Heusler Co2MnGe(110)/cubic CdS(110) junction by r2SCAN+rVV10 -> d_min (film–substrate) 2.21 Å, interface dipole 0.27 eV
hexagonal YCu5(10-10)/cubic BaO(100) junction by r2SCAN+rVV10 -> d_min (film–substrate) 1.95 Å, interface dipole 2.52 eV